Calculated properties

According to GGA-PBEsol, Ag3Au [P4/mmm] has a volume of 17 Å^3/atom.